hybrid DFT (HSE06) run on Sr2VPtO6 (space group Fm-3m) (remark: doubtful: it includes the strain energy of another functional's geometry) finished: formation enthalpy = -2.13 eV atom⁻¹
hybrid DFT (HSE06) run on Ti2InAl (space group P4/mmm), +1.6% equibiaxial strain in (100), other strain components zero finished: average DOS within approximately ±0.2 eV of the Fermi level = 0.551 states/eV per atom, avg. Fermi velocity v_F = 4.284 10⁵ m/s, energy difference ΔE with respect to the unstrained lattice = 7.250 meV atom⁻¹, average in-plane stress (tensile positive) = 3.913 GPa
MS2 run on CoNi3SiGe (space group P3m1), at 9 GPa finished: average DOS within approximately ±0.2 eV of the Fermi level = 0.538 states/eV per atom
DFT (r2SCAN) run on CoPt2Cu2 (space group P-3m1) finished: magnetic moment per atom = 0.48 μB per atom
DFT (r2SCAN) run on TaP (space group Cmcm) finished: a-axis length = 3.191 Å, lattice constant b = 8.918 Å, c = 4.343 Å, volumetric mass density = 11.39 g/cc, average distance from each atom to its closest neighbor = 2.505 Å, shortest P nearest-neighbour distance = 2.505 Å; vs experimental value: TaP (I41md): density 11.1 g/cm³
Stillinger-Weber (force field) run on Cd4HgSe2Te3 (space group R3m), uniaxial [11-20] strain of +3.6% finished: cell volume per atom = 31.8 Å³/atom
hybrid DFT (HSE06) run on VPt3 (space group P6_3/mmc), ferromagnetic order finished: magnetic moment per atom = 0.28 μB per atom; vs experimental value: VPt3 (Cu3Au type, Pm-3m): saturation moment per atom 0.0253 μB (atomically ordered)
DFT (r2SCAN) run on VRu2MoN4 (space group P3m1) finished: average DOS within approximately ±0.2 eV of the Fermi level = 0.639 states/eV per atom
r2SCAN+D3(BJ) run on TiMoSn2S8 (space group P2/m) finished: theoretical electronic band gap = 0.00 eV
hybrid DFT (HSE06) run on HfZrW2C4 (space group P2/m) finished: formation enthalpy = -0.49 eV atom⁻¹
PET-OMat-S (machine-learned potential) run on LiCrSe2 (space group R-3m) finished: bulk modulus = 50 GPa
DFT (r2SCAN) run on Cs3K2AuP2 (space group R-3m) finished: formation enthalpy = -0.47 eV atom⁻¹